{"formula": "Fe_3 on fully CH3-terminated Si(111) (one CH3 on each top Si atom)", "case": "lowest-energy geometry found, no chemical reaction with the support", "xc": "PBEsol", "remark": "the same calculation in r2SCAN+rVV10 missed its lab check; an atom lies within the surface; the lowest form lies wholly beneath the top layer; the flat form isn't level", "formation energy per atom with respect to bulk metal [eV]": 1.00, "energy released per atom on forming the adsorbed cluster from free gas-phase atoms (positive if exothermic) [eV]": 4.65}